According to MN15-L, KBC (P-6m2) has an electron band mass of 0.21 m_e.
At the PBEsol+U level, monoclinic Co$_{2}$SbAsSe$_{2}$ (P2$_{1}$, no. 4) shows an electron band mass of 1.35 m_e.
According to GGA-PBEsol, rhombohedral NaRb$_{2}$TlCl$_{6}$ (R-3, no. 148) has an electron band mass of 0.58 m_e.
According to DFT-LDA, trigonal Mg$_{2}$GeO$_{4}$ (P-3m1, no. 164) has an electron band mass of 0.37 m_e.
At the GGA-PBEsol level, SrCaNI (R-3m) shows an electron band mass of 0.50 m_e.
At the GGA-PBEsol level, rhombohedral ordered In$_{1.5}$Ga$_{0.5}$Ge$_{2}$O$_{7}$ (R-3m, no. 166) shows an electron band mass of 0.19 m_e.
According to r²SCAN, orthorhombic ordered K$_{0.75}$Na$_{0.25}$CN (Fmm2, no. 42) (remark: doubtful) has an electron band mass of 1.23 m_e.
According to GGA-PBEsol, Cs3Ga3Sb2AsH3 (R3) has an electron band mass of 0.07 m_e.
According to r²SCAN, AgCdHgGaTe4 (I-4) has an electron band mass of 0.05 m_e.
According to rVV10, monoclinic ordered SnPtS$_{2}$Te$_{0.5}$Se$_{1.5}$ (Cm, no. 8) (remark: doubtful: the gap is so narrow that the bands may be inverted) has an electron band mass of 0.62 m_e.
At the r²SCAN+D3(BJ) level, ZrSn2S6 (R-3) shows an electron band mass of 0.52 m_e.
According to GGA-PBEsol, tetragonal KNaCdS$_{2}$ (I-4m2, no. 119) has an electron band mass of 0.23 m_e.